amorphous zinc gallium silicon germanium oxide (Ga/(Zn+Ga+Si+Ge) = 0.27, Si/(Zn+Ga+Si+Ge) = 0.17, Ge/(Zn+Ga+Si+Ge) = 0.06) was studied in r2SCAN+rVV10 (remark: a learned potential made the glass; this method failed its lab check; its conductivities tend to be low), where its κAF(300 K) equals 0.704 W/mK and its α(300 K) equals 0.286 mm²/s. a-AlSiON (21.9 at.% Al, 18 at.% Si, 42.7 at.% O and 17.4 at.% N) was studied in r2SCAN+rVV10 (remark: a learned potential made the glass; this method failed its lab check; its conductivities tend to be low), where its κAF(300 K) equals 1.27 W/mK and its α(300 K) equals 0.582 mm²/s. Within r2SCAN+rVV10, a-Si0.554N0.446:H (35 at.% H, 2.274 g/cm3) (remark: a learned potential made the glass; this method failed its lab check; its conductivities tend to be low) is found to have a κAF(300 K) of 0.773 W/mK and an α(300 K) of 0.409 mm²/s. a-SiAlCaON (26.8 at.% Si, 12.4 at.% Al, 2.1 at.% Ca, 28.2 at.% O and 30.6 at.% N) was studied in r2SCAN+rVV10 (remark: a learned potential made the glass; this method failed its lab check; its conductivities tend to be low), where its κAF(300 K) equals 1.22 W/mK and its α(300 K) equals 0.581 mm²/s. amorphous Si23As18Se41Te18 was studied in r2SCAN+rVV10 (remark: a learned potential made the glass; this method failed its lab check; its conductivities tend to be low), where its κAF(300 K) equals 0.130 W/mK and its α(300 K) equals 0.109 mm²/s. Within r2SCAN+rVV10, amorphous hafnium lanthanum oxide (La/(Hf+La) = 0.44) (remark: a learned potential made the glass; this method failed its lab check; its conductivities tend to be low) is found to have a κAF(300 K) of 0.772 W/mK and an α(300 K) of 0.333 mm²/s. Within r2SCAN+rVV10, a-IGZO (In:Ga:Zn = 39:35:26) (remark: a learned potential made the glass; this method failed its lab check; its conductivities tend to be low) is found to have a κAF(300 K) of 0.782 W/mK and an α(300 K) of 0.301 mm²/s. a-Ge–Sb–Se–S (18 at.% Ge, 45 at.% Sb, 6 at.% Se and 31 at.% S) was studied in r2SCAN+rVV10 (remark: a learned potential made the glass; this method failed its lab check; its conductivities tend to be low), where its κAF(300 K) equals 0.158 W/mK and its α(300 K) equals 0.116 mm²/s.